Simulation summary

Crystal; Symmetry; System; Method; Remark; Result
BaPdNiGa; R3m; (11-20) surface, 6.4 Å film; DFT-LDA; doubtful: it includes the strain energy of another functional's geometry; specific surface energy 1.23 J m⁻²
Rb2RuCl5Br; I4mm; (100) surface, 14.1 Å film; HSE06 hybrid DFT; -; total magnetic moment per atom 0.22 Bohr magnetons per atom
SrPdIn; P31m; neutral Pd_Sr, 27-atom simulation cell, with respect to the elemental phases; MACE-MPA-0 (machine-learned potential); -; formation energy 1.42 eV
La2MnPt3As4; P-4m2; neutral V_As (site 3 of 3), simulation box of 30 atoms; r2SCAN meta-GGA; not the ground state; "mean radial shift ⟨Δr⟩ of the defect's first neighbours (negative if inward) -0.600 Å; largest displacement of a host atom 1.739 Å"